{"compound": "non-crystalline Al2O3 with 7.2 surface OH groups per square nanometer", "system": "reaction MoF6 → MoF5* + F* at a full inhibitor layer of bis(dimethylamino)dimethylsilane (bound by SiMe2(NMe2)2 + H* → SiC4H12N* + C2H7N; 1.8 per nm²), 1.11 nm² cell, gas at 10 Pa", "method": "transition-state theory on rev-vdW-DF2//r2SCAN+rVV10", "remark": "not checked against measurements; from a constrained structure, not a true saddle; one patch of a glass that a learned potential made; other bonds change too; the slab has a lower form; the top may be a constrained point on the way into the layer; with estimated vibrations", "log10 of the reaction probability per surface collision at 400 °C": -3.7}
{"compound": "hydroxylated monoclinic ZrO2 (-111) surface with a bridging OH density of 4.5 nm⁻²", "system": "reaction O-H* + Zr(NMe2)4 → O-Zr(NMe2)3* + HNMe2 (Zr(NMe2)4 = tetrakis(dimethylamido)zirconium) at a full inhibitor layer of (dimethylamino)trimethylsilane (bound by SiMe3(NMe2) + H* → SiC3H9* + C2H7N; 3.0 per nm²), 1.33 nm² cell, gas at 10 Pa", "method": "transition-state theory on r2SCAN+rVV10", "remark": "not checked against measurements; a higher saddle may lie on the way; no saddle was found; the products lie above the transition state; with estimated vibrations", "log10 of the reaction probability per surface collision at 250 °C": -39.1}
{"compound": "gas-phase reaction Si(CH3)3(NHSi(CH3)3) + C6H5OH → Si(CH3)3(OC6H5) + Si(CH3)3(NH2)", "system": "second reactant: a molecular model of a phenolic hydroxyl; surface modeled: an oxidised carbon mask, or a resist", "method": "transition-state theory with Eckart tunneling on ωB97M-V//ωB97X-D3(BJ)", "remark": "not checked against measurements; part of the path wasn't followed, so the barrier may be higher", "log₁₀ reaction probability per collision (100 °C, high-pressure limit)": -18.2, "log₁₀ reaction probability per collision (200 °C, high-pressure limit)": -15.9, "log₁₀ reaction probability per collision (300 °C, high-pressure limit)": -14.5, "log₁₀ reaction probability per collision (400 °C, high-pressure limit)": -13.4}
{"compound": "TiN(100) (clean surface)", "system": "reaction [C4H9O3P]H* + MoF6 → [C4H9O3P]MoF5* + HF at a full inhibitor layer of butylphosphonic acid (bound by BuPO3H2 → PC4H10O3* + ½ H2; 5.6 per nm²), less one molecule per cell,, 1.78 nm² cell, gas at 10 Pa", "method": "transition-state theory on rev-vdW-DF2//r2SCAN+rVV10", "remark": "not checked against measurements; from a constrained structure, not a true saddle; the top may be a constrained point on the way into the layer; with estimated vibrations", "log10 of the reaction probability per surface collision at 400 °C": 0.0}
{"compound": "OH-covered Cu2O(100) (5.6 bridging OH per nm²), a model for native Cu oxide", "system": "reaction O-H* + MoCl5 → O-MoCl4* + HCl at a full inhibitor layer of butylphosphonic acid (bound by BuPO3H2 + OH* → PC4H10O3* + H2O; 5.6 per nm²), less one molecule per cell,, 1.43 nm² cell, gas at 10 Pa", "method": "transition-state theory on rev-vdW-DF2//r2SCAN+rVV10", "remark": "not checked against measurements; a higher saddle may lie on the way; a surface atom is drawn up, over an unknown barrier; an unconfirmed saddle; the reference layer relaxed to a lower form; with estimated vibrations", "log10 of the reaction probability per surface collision at 400 °C": -9.4}
{"compound": "the gas-phase ligand exchange AlH(CH3)2 + SiCl4 → AlH(CH3)Cl + SiCl3CH3", "method": "transition-state theory with Eckart tunneling on ωB97M-V//ωB97X-D3(BJ)", "remark": "not checked against measurements", "log₁₀ reaction probability per collision (100 °C, high-pressure limit)": -17.3, "log₁₀ reaction probability per collision (200 °C, high-pressure limit)": -14.9, "log₁₀ reaction probability per collision (300 °C, high-pressure limit)": -13.3, "log₁₀ reaction probability per collision (400 °C, high-pressure limit)": -12.2}
{"compound": "clean Ru(0001) surface", "system": "reaction SiH(NMe2)3 → Si(NMe2)3* + H* (SiH(NMe2)3 = tris(dimethylamino)silane) at a full inhibitor layer of aniline (bound by aniline → C6H6N* + ½ H2; 1.9 per nm²), less one molecule per cell,, 1.57 nm² cell, gas at 10 Pa", "method": "transition-state theory on rev-vdW-DF2//r2SCAN+rVV10", "remark": "not checked against measurements; an upper limit; with estimated vibrations", "log10 of the reaction probability per surface collision at 250 °C": 0.0}
{"compound": "non-crystalline SiO2 with 4.1 surface OH groups per square nanometer", "system": "reaction O-H* + HfCp(NMe2)3 → O-Hf(C5H5)(NMe2)2* + HNMe2 (HfCp(NMe2)3 = (cyclopentadienyl)tris(dimethylamido)hafnium) at a full inhibitor layer of trimethoxy(propyl)silane (bound by Si(nPr)(OMe)3 + H* → SiC5H13O2* + CH4O; 2.8 per nm²), 1.45 nm² cell, gas at 10 Pa", "method": "transition-state theory on HSE06-D3(BJ)//r2SCAN+rVV10", "remark": "not checked against measurements; a higher saddle may lie on the way; no saddle was found; one patch of a glass that a learned potential made; the products lie above the transition state; the slab has a lower form; with estimated vibrations", "log10 of the reaction probability per surface collision at 250 °C": -34.1}
{"compound": "gas-phase reaction HfCp2Cl2 + Si(OH)(CH3)(OSiH3)2 → Hf(OSi(CH3)(OSiH3)2)Cp2Cl + HCl", "system": "second reactant: a molecular model of a silanol beside a methyl; surface modeled: a low-k organosilicate", "method": "transition-state theory with Eckart tunneling on ωB97M-V//ωB97X-D3(BJ)", "remark": "not checked against measurements; overstated, as the saddle lies below the reactants", "log₁₀ reaction probability per collision (100 °C, high-pressure limit)": -6.8, "log₁₀ reaction probability per collision (200 °C, high-pressure limit)": -7.1, "log₁₀ reaction probability per collision (300 °C, high-pressure limit)": -7.3, "log₁₀ reaction probability per collision (400 °C, high-pressure limit)": -7.5}
{"compound": "gas-phase oxidative-addition pathway from Co(CO)2(NO) + Si2H6 to Co(SiH3)2(CO)2(NO)", "method": "transition-state theory with Eckart tunneling on ωB97M-V//ωB97X-D3(BJ)", "remark": "this method missed its lab check on rates; spin-contaminated; overstated, as the saddle lies below the reactants; may be far slower at low pressure", "log₁₀ reaction probability per collision (100 °C, high-pressure limit)": -6.3, "log₁₀ reaction probability per collision (200 °C, high-pressure limit)": -6.3, "log₁₀ reaction probability per collision (300 °C, high-pressure limit)": -6.4, "log₁₀ reaction probability per collision (400 °C, high-pressure limit)": -6.4}
{"compound": "the gas-phase reaction Al(CH3CH(CH3)O)(CH3)2 + cyclo[CH2SiH2CH2SiH2] → Al(CH2SiH2CH2SiH2CH3)(CH3CH(CH3)O)(CH3)", "system": "second reactant: a molecular model of a carbosilane ring of two Si; surface modeled: a low-k organosilicate", "method": "transition-state theory with Eckart tunneling on ωB97M-V//ωB97X-D3(BJ)", "remark": "not checked against measurements; another of the model's groups binds in the highest saddle, which may lie too low", "log₁₀ reaction probability per collision (100 °C, high-pressure limit)": -20.7, "log₁₀ reaction probability per collision (200 °C, high-pressure limit)": -17.8, "log₁₀ reaction probability per collision (300 °C, high-pressure limit)": -16.0, "log₁₀ reaction probability per collision (400 °C, high-pressure limit)": -14.6}
{"compound": "bare NiAl(110)", "system": "reaction [C6H6N]* + MoCl5 → Cl* + [C6H6N]MoCl4 at a full inhibitor layer of aniline (bound by aniline → C6H6N* + ½ H2; 4.3 per nm²), 0.92 nm² cell, gas at 10 Pa", "method": "transition-state theory on optB88-vdW//r2SCAN+rVV10", "remark": "not checked against measurements; a lower path may exist; from a constrained structure, not a true saddle; the top may be a constrained point on the way into the layer; with estimated vibrations", "log10 of the reaction probability per surface collision at 400 °C": -13.7}
{"compound": "gas-phase reaction WF6 + HOSiH2OSiH2OH → W(OSiH2OSiH2OH)F5 + HF", "system": "path: proton relay through the neighboring OH; second reactant: a molecular model of a pair of neighbouring silanols; surface modeled: silica", "method": "transition-state theory with Eckart tunneling on ωB97M-V//ωB97X-D3(BJ)", "remark": "not checked against measurements; the direct proton transfer may be lower", "log₁₀ reaction probability per collision (100 °C, high-pressure limit)": -14.5, "log₁₀ reaction probability per collision (200 °C, high-pressure limit)": -13.1, "log₁₀ reaction probability per collision (300 °C, high-pressure limit)": -12.1, "log₁₀ reaction probability per collision (400 °C, high-pressure limit)": -11.4}
{"compound": "the gas-phase abstraction MoCl5 + H → MoCl4 + HCl", "method": "transition-state theory with Eckart tunneling on ωB97M-V//ωB97X-D3(BJ)", "remark": "not checked against measurements", "log₁₀ reaction probability per collision (100 °C, high-pressure limit)": -2.7, "log₁₀ reaction probability per collision (200 °C, high-pressure limit)": -2.5, "log₁₀ reaction probability per collision (300 °C, high-pressure limit)": -2.4, "log₁₀ reaction probability per collision (400 °C, high-pressure limit)": -2.3}
{"compound": "gas-phase silylation reaction Al(CH3)2Cl + SiHCl3 → Al(SiCl3)(CH3)Cl + CH4", "method": "transition-state theory with Eckart tunneling on ωB97M-V//ωB97X-D3(BJ)", "remark": "not checked against measurements", "log₁₀ reaction probability per collision (100 °C, high-pressure limit)": -24.9, "log₁₀ reaction probability per collision (200 °C, high-pressure limit)": -20.9, "log₁₀ reaction probability per collision (300 °C, high-pressure limit)": -18.2, "log₁₀ reaction probability per collision (400 °C, high-pressure limit)": -16.3}
{"compound": "amorphous HfO2 with 6.7 OH per nm²", "system": "reaction O-H* + MoCl5 → O-MoCl4* + HCl at a full inhibitor layer of ethanol (bound by EtOH + OH* → C2H5O* + H2O; 5.9 per nm²), 1.19 nm² cell, gas at 10 Pa", "method": "transition-state theory on HSE06-D3(BJ)//r2SCAN+rVV10", "remark": "not checked against measurements; from a constrained structure, not a true saddle; one patch of a glass that a learned potential made; with estimated vibrations", "log10 of the reaction probability per surface collision at 400 °C": -7.1}